DFT results

Sc2SbSe (P-6m2) was studied in DFT (LDA), where its formation energy from the elements equals -1.40 eV/atom.
Within DFT (LDA), tetragonal Hf₂LaBaO₆ (P4/mmm) is found to have an electronic density of states near the Fermi level (within about 0.2 eV) of 0.396 states/eV per atom.
Within AM05, Fe2CoSn (F-43m) is found to have an electronic density of states near the Fermi level (within about 0.2 eV) of 0.689 states/eV per atom, an average v_F of 3.261 10⁵ m/s, a spin polarization near E_F of -19.28 % and a largest single-site spin moment (m_max) of 2.681 μ_B.
Within DFT-PBEsol, orthorhombic CaSr₃SO₃ (Amm2) is found to have a mean clamped-ion dielectric constant of 4.330 and a zero-frequency electronic refractive index (directional average) of 2.081.
Within PET-OMAD-S (machine-learned potential), rhombohedral GaInSe₂ (R3m) is found to have an atomic volume of 22.6 Å3/atom.
Within PBEsol+DMFT, rhombohedral Al₄TiIr₂ (R3̄m) (keeping the Ir₂CuAl₄ lattice) is found to have a largest lasting magnetic moment of any d shell in the paramagnetic regime of 0.100 μ_B, a max. instantaneous d moment of 1.594 μ_B and a quasiparticle mass renormalization of 1.073.
Within DFT (r2SCAN), tetragonal AgY₂Cd (P4/mmm) ((001)-plane biaxial strain: +2.4%, cell clamped out of plane) is found to have a mean nearest-neighbour (NN) spacing of 3.216 angstrom, a shortest Ag nearest-neighbour distance of 3.193 angstrom and a longest Ag bond length in the first coordination shell of 3.193 angstrom.
In7N3Sb4 (R3) was studied in DFT (r2SCAN), where its atomic volume equals 24.7 Å3/atom.
tetragonal AgLi₂PSe₄ (I4̄2m) was studied in DFT-PBEsol, where its bulk modulus K equals 36 GPa.
trigonal Mg₅CaAs₄ (P3̄m1) (under biaxial strain of -3% in the (101̄0) plane) was studied in MACE-MPA-0 (machine-learned potential), where its lowest optical phonon frequency at Γ (imaginary shown as negative) equals 63.44 cm-1.
Within DFT (r2SCAN), rhombohedral Al₃GaIn₃As₇ (R3m) is found to have a harmonic average of the effective mass of holes over crystal directions of 0.184 m0.
triclinic SbBr₃ (antimony tribromide) (P1̄) (under 3 GPa pressure) was studied in HSE06+D3(BJ), where its theoretical direct gap E_g,dir equals 2.614 eV.
orthorhombic Ba₄SiGeO₈ (Pmn2₁) (under 8 GPa pressure) was studied in hybrid DFT (HSE06) (remark: without LO-TO splitting), where its maximum zone-center phonon frequency (no LO-TO splitting) equals 958 cm-1.
tetragonal InCuSr₂O₃S (P4/nmm) ((001)-plane biaxial strain: +1.6%, cell clamped out of plane) was studied in DFT (r2SCAN), where its lowest optical phonon frequency at Γ (imaginary shown as negative) equals -57.97 cm-1.
rhombohedral RhLiNa₂Cl₆ (R3) was studied in hybrid DFT (HSE06), where its atomic volume equals 24.3 Å3/atom.
Within DFT (r2SCAN), tetragonal In₂Al₂AsBi₃ (P4̄m2) is found to have a calculated density of 6.296 g/cm^3, a mean nearest-neighbour (NN) spacing of 2.732 angstrom, an a-axis lattice constant of 4.504 angstrom, a c-axis length of 12.81 angstrom and a Bi-site bond length averaged over the 4 nearest neighbours of 2.830 angstrom.
rhombohedral Zn₃Cd₂Se₄Te (R3m) was studied in SevenNet-0 (machine-learned potential), where its elastic stiffness constant C44 equals 13.87 GPa, its Poisson's ratio ν_H in the Hill approximation equals 0.351, its polycrystalline longitudinal elastic wave velocity v_l equals 3.621 km/s, its transverse elastic wave velocity in the polycrystal equals 1.735 km/s and its Debye temperature from elastic wave velocities equals 193.4 K.
orthorhombic LiSi₂P₃ (Imm2) was studied in DFT (r2SCAN) (remark: without LO-TO splitting), where its maximum zone-center phonon frequency (no LO-TO splitting) equals 526 cm-1.
rhombohedral PbNiO₃ (R3̄) was studied in MACE-MPA-0 (machine-learned potential), where its atomic volume equals 16.1 Å3/atom.
rhombohedral AlGaN₂ (R3̄m) (strained +4.5% in shear between [0001] and [11̄00]) was studied in hybrid DFT (HSE06), where its theoretical band gap equals 3.40 eV.
zinc-blende BeSe (F-43m) was studied in DFT (LDA), where its total (electronic + ionic) dielectric constant equals 7.7.
NaAcSbH (P-6m2) was studied in DFT-PBEsol (remark: doubtful), where its total (electronic + ionic) dielectric constant equals 23.8.
orthorhombic In₅P₃Sb₂ (Imm2) was studied in HISS, where its theoretical direct gap E_g,dir equals 0.551 eV.
monoclinic CdMg₅S₆ (C2/m) was studied in DFT-PBEsol, where its formation energy from the elements equals -1.33 eV/atom.